Calculations on an O atom (neighbours Ga at 1.85 Å (which has 3 O), Zn at 1.93 Å (4 O), In at 2.09 Å (6 O); 3.51 Å from the defect) at an O vacancy (charge +1; the missing O was bonded to 1 In, 1 Ga and 1 Zn; nearest metals Zn at 1.9 Å, Ga at 2.0 Å, In at 2.6 Å, Ga at 2.6 Å and In at 2.9 Å) in InGaZnO4 in the amorphous phase with HSE06 on r2SCAN geometries (remark: a learned potential made the glass; it may ionize in a larger cell; this form is never the stable one in HSE06) yield an atomic s spin population ρs in the PAW sphere of 0.003 electrons and a l = 1 projected spin population in the atom's PAW augmentation sphere of 0.055 electrons.